At the r2SCAN meta-GGA level, fresnoite-type K2V3O8 shows a largest longitudinal piezoelectric stress coefficient of 0.59 C/m², a hydrostatic piezoelectric coefficient of 11.4 pC/N and a least principal strain coefficient in a field along the polar axis of -0.82 pC/N.